crystal, symmetry, method, bulk modulus [GPa]
tetragonal CdAl2GeN4, "I-42m, tetragonal", PET-OMat-S (machine-learned potential), 166